compound; case; theory; remark; thermodynamically stable charge state with EF at the valence band maximum of amorphous Si3N4 [e]; defect charge state with the Fermi level at the conduction band edge of amorphous Si3N4 [e]
O vacancy near the interface of SiO2 on Si3N4 (model 2); 2-coordinated site (all Si) in amorphous SiO2, 1.3 Å away from interface 1; HISS; "one site in one model; shallow levels aren't counted; includes a wider rearrangement of the stack"; 0.00; -2